{"compound": "Cs2NaIrF6", "space_group": "Fm-3m", "method": "r²SCAN", "r²SCAN fraction of the positive part of CTE(300 K) compensated by modes with γ_i < 0 [%]": 0.00, "r2SCAN thermal pressure coefficient in the high-temperature limit [MPa/K]": 3.83}
{"compound": "InAl11O17", "space_group": "P6_3/mmc", "method": "r²SCAN", "r²SCAN fraction of the positive part of CTE(300 K) compensated by modes with γ_i < 0 [%]": 4, "r2SCAN full-QHA average linear CTE at 300 K [×10⁻⁶ K⁻¹]": 5.8}
{"compound": "fergusonite GdNbO4", "method": "r²SCAN", "r²SCAN fraction of the positive part of CTE(300 K) compensated by modes with γ_i < 0 [%]": 0.00, "minimum principal CTE α_min at 300 K (r2SCAN) [×10⁻⁶ K⁻¹]": -20.8, "highest linear thermal expansivity over all directions at 300 K from r2SCAN [×10⁻⁶ K⁻¹]": 40.8, "r2SCAN thermal expansion anisotropy α_max − α_min over the three axes at 300 K [×10⁻⁶ K⁻¹]": 61.6, "r2SCAN linear CTE along the least expanding axis at 300 K [×10⁻⁶ K⁻¹]": -20.8}
{"compound": "CrZrV2O6", "space_group": "Ibca", "method": "r²SCAN", "r²SCAN fraction of the positive part of CTE(300 K) compensated by modes with γ_i < 0 [%]": 10, "r2SCAN full-QHA average linear CTE at 300 K [×10⁻⁶ K⁻¹]": 6.3}